DFT results

## CaTi2Ir2 (I4/mmm)
r²SCAN results
enthalpy of formation: -0.79 eV atom⁻¹